First-principles data

ordered Cd₀.₇₅Hg₀.₂₅S (space group Pm-3m)
functional: MS-PBEl
N(E) within ~0.2 eV of EF: 0.128 states/eV per atom